First-principles data

NaNiBO3 [C2/c] by r2SCAN+U => atomic volume 9.8 Å3/atom